Computed values

## Pu (Fddd), +3.6% biaxial strain in the (010) plane
HSE results
calculated band gap: 0.00 eV
experiment: unstrained Pu (γ, orthorhombic, Fddd): band gap = 0 eV (metallic, no gap)